Calculated properties

Compound; Symmetry; Case; Functional; Remark; Result; measured
V2Ru; P-3m1, No. 164; -; r²SCAN; -; "calculated density 8.515 g/cc; avg. NN distance rNN 2.556 Å; length of lattice vector a 4.209 Å; unit-cell edge length c 5.159 Å; V-site bond length averaged over the 8 nearest neighbours 2.576 Å"; -
CaPdAlSi2; I-4m2; +3.6% biaxial strain in the (100) plane; MS0; -; calculated electronic band gap 0.00 eV; -
Ag2MgZnAs2; P-4m2, No. 115; -; HSE12s; without LO-TO splitting; highest phonon wavenumber at q = 0 (without LO–TO splitting) 237 cm-1; -
Ga7AlN5As3; P3m1, No. 156; (0001)-plane biaxial strain: -4.5%, cell clamped out of plane; HSE06; -; "electronic DOS in a window of about ±0.4 eV centered on the Fermi energy 0.054 states/eV per atom; strain-induced change in total energy 62.00 meV per atom; avg. in-plane stress (+ = tension) -16.27 GPa"; -
BaAg2Se2; I4/mmm, No. 139; using the BaAg2S2 cell parameters; LDA; -; calculated electronic band gap 0.45 eV; -
RuO4; I-42m, No. 121; pressure: 6 GPa; r2SCAN+D3(BJ); -; lowest optical-branch frequency at the BZ center (negative for an imaginary mode) 171.7 cm-1; -
Ga5N2As3; R3m, No. 160; using the Ga5N2P3 cell parameters; r2SCAN+D3(BJ); -; calculated electronic band gap 0.00 eV; -
BaTlSe6I; P-6m2, No. 187; -; r²SCAN; doubtful; electronic DOS in a window of about ±0.2 eV centered on the Fermi energy 0.282 states/eV per atom; -
Z-phase TaCrN; P4/nmm; +0.75% biaxial strain in the (001) plane; MACE-MPA-0 (machine-learned potential); -; volume per atom 11.2 Å3/atom; -
ordered LaIn0.75Ga0.25; R-3m, No. 166; -; r²SCAN; -; lowest optical-branch frequency at the BZ center (negative for an imaginary mode) 51.32 cm-1; -
Al3AsSb2; I-4m2, No. 119; biaxially strained by -3.6% in the (001) plane; HSE06; -; calculated electronic band gap 1.45 eV; -
LaScNi2Al2; P-3m1, No. 164; -; PBEsol; -; B0 85 GPa; -
tiemannite (HgSe); -; biaxially strained by -2% in the (110) plane; HSE06; -; calculated electronic band gap 0.00 eV; unstrained HgSe (F-43m): band gap = 0.0 eV (zero-gap material)
CaIr2SiGe; I4mm, No. 107; -; N12; without LO-TO splitting; highest phonon wavenumber at q = 0 (without LO–TO splitting) 416 cm-1; -
α-cristobalite SiO2; P41212, No. 92; under uniaxial strain of +1% in the [001] direction; PBEsol; -; "strain-induced change in total energy 0.193 meV per atom; stress along the uniaxial loading direction (positive for tension) 0.426 GPa"; -
GaAl3N3As; P3m1, No. 156; biaxially strained by -0.8% in the (0001) plane; r²SCAN; -; volume per atom 13.0 Å3/atom; -